DFT results

Q: What does HSE06 give for CoRhMnGe (No. 216) (under uniaxial strain of +2% in the [111] direction, other dimensions fixed)?
A: The calculated band gap is 0.0 eV.